{"formula": "CrO₉Sr₃Ta₂", "sg": "P-3m1, #164", "xc": "r²SCAN+U", "Cr 3d PDOS per atom integrated over occupied states": 4.2, "E_F-referenced center of mass of the occupied Cr 3d partial DOS [eV]": -4.88, "Ta 5d PDOS per atom integrated over occupied states": 2.6, "E_F-referenced center of mass of the occupied Ta 5d partial DOS [eV]": -7.26, "O 2p PDOS per atom integrated over occupied states": 5.1, "E_F-referenced center of mass of the occupied O 2p partial DOS [eV]": -6.41}
{"formula": "AmS₃U", "sg": "Pnma, #62", "xc": "r²SCAN", "density of states at the Fermi energy including spin-orbit interaction [per eV per atom]": 0.79}